{"compound": "Nb5Cu3", "space_group": "P4/mmm", "system": "fixed Zr5Cu3 cell", "method": "AM05", "D(E) averaged from about 0.2 eV below to about 0.2 eV above E_F [states/eV per atom]": 1.410}
{"compound": "NbCu7", "space_group": "Fm-3m", "method": "SCAN+rVV10", "net magnetic moment μ [Bohr magnetons per atom]": 0.2}
{"compound": "C5H3I2N", "space_group": "Fmm2", "system": "at a pressure of 3 GPa", "method": "PBEsol+D3(BJ)", "hole effective mass m_h* harmonically averaged over directions [m0]": 0.659}
{"compound": "Mn6B2Si", "space_group": "Immm", "system": "-2.4% biaxial strain in (100), no Poisson relaxation", "method": "PBEsol", "D(E) averaged from about 0.4 eV below to about 0.4 eV above E_F [states/eV per atom]": 1.033, "E_strain [meV/atom]": 25.54, "half-trace of the in-plane stress tensor (compression negative) [GPa]": -19.27}